Calculated properties

Crystal	Space group	System	Theory	Result	lab value
beta-quartz SiO2	-	+3% biaxial strain in the (10-10) plane	PBE	unit-cell parameter c 5.756 Å; density 2.305 g/cc; mean nearest-neighbour (NN) spacing 1.634 Å; shortest O–neighbor distance in the first coordination shell 1.631 Å; longest O bond length in the first coordination shell 1.644 Å; out-of-plane strain normal to (10-10) -3.051 %	unstrained SiO2 (high quartz, P6222): a = 4.999, c = 5.457 Å; unstrained SiO2 (β-quartz, P6222): density 2.53 g/cm³ (high-temperature form)
tetragonal SnSiC2	No. 122	-	HSE06@PBE	calculated band gap 2.09 eV	-
Cd4MgTe5	R3m	-	PBEsol	electron effective mass 0.08 m₀	-
tetragonal BaSrHf2O6	No. 123	+1% uniaxial strain along [110]	HSE06@PBE	calculated minimum direct band gap 5.637 eV	-